Simulation summary

GaAlN2 (P3m1, #156), ε_[1-100] = -1.5%, uniaxial
functional: PBEsol
lattice constant a: 3.115 Å
lattice constant c: 5.108 Å
density: 4.777 g/cm³
mean distance to the nearest neighbour: 1.903 Å
shortest distance from Ga to its first shell of neighbours: 1.925 Å
longest distance from Ga to its first shell of neighbours: 1.958 Å

lead zirconate (PbZrO3) (P4mm, #99)
functional: PBE
lattice constant a: 4.152 Å
lattice constant c: 4.315 Å
density: 7.734 g/cm³
mean distance to the nearest neighbour: 2.141 Å
shortest distance from Pb to another atom: 2.566 Å
lab value: PbZrO3 (Pbam): density = 8.3 g/cm³

RuCoNiSi6 (P3m1, #156), -1.5% (0001) biaxial strain
functional: PET-OMat-S (machine-learned potential)
energy relative to the unstrained cell: 2.737 meV/atom
mean in-plane stress, positive in tension: -2.225 GPa

InGaAl4N6 (Cm, #8), ε_[010] = -1.5%, uniaxial
functional: PBEsol
mean electron effective mass: 0.25 m_e

In2GaAsSb2 (Pm)
functional: PET-MAD-S 1.6 (machine-learned potential)
shear modulus (Hill average): 24.10 GPa
Young's modulus (Hill average): 61.94 GPa
Poisson's ratio (Hill average): 0.285
Vickers hardness (empirical estimate): 3.639 GPa
longitudinal speed of sound in a polycrystal: 3.793 km/s
transverse speed of sound in a polycrystal: 2.080 km/s

SrAl2SnO6 (I-42m), at 4 GPa
functional: PBEsol
hole mass (harmonic mean over directions): 1.155 m_e

SrFeNO2 (P4/mmm), at 5 GPa
functional: PBE
net magnetic moment: 0.42 μB/atom

WS2, sheet
functional: PBEsol
electron affinity: 3.76 eV